Calculated properties

Compound, Case, Functional, Remark, Result
adsorbed N2H4 → adsorbed NH2NH + adsorbed H on Ru(10-15) bearing 2.4 Me-amd ligands per nm², "1.69 nm² cell, Me-amd: N,N'-dimethylacetamidinate", rev-vdW-DF2, "this method missed its lab check on clean surfaces' barriers; the barrier may be too high, as the path starts above the reactants' lowest state", "activation energy (E_a) relative to the adsorbed reactant state 0.81 eV; reverse barrier height, E_b,rev, from products at infinite separation on the surface 1.13 eV"
dissociation of adsorbed Ir(hfac)(CO)2 into adsorbed Ir(CF3C(O)CC(CF3)O)(CO)2 and adsorbed H on Ir(111) carrying 4.3 preadsorbed C2H5 per nm², "1.61 nm² cell, hfac: hexafluoroacetylacetonate", optB88-vdW//rev-vdW-DF2, "the same calculation in rev-vdW-DF2 missed its lab check on clean surfaces' barriers; the barrier may be too high, as the path starts above the reactants' lowest state", "activation energy (E_a) relative to the adsorbed reactant state 1.76 eV; ΔE_a,app (covered − clean), with gas-phase reference states 1.57 eV"
splitting of surface-bound Al(CH3CH(CH2)CH3)F into adsorbed Al(CH3CH(CH2)CH3) and one fluorine adatom on a Ni2Al3(10-11) slab terminated by aluminum, -, rev-vdW-DF2, this method missed its lab check, activation energy (E_a) relative to the adsorbed reactant state 0.33 eV
the reaction CHCN* → CH* + CN* on Co/Si-terminated CoSi2(110), -, RPBE//rev-vdW-DF2, "the barrier may be too low, as DFT didn't follow the whole path", activation energy (E_a) relative to the adsorbed reactant state 1.20 eV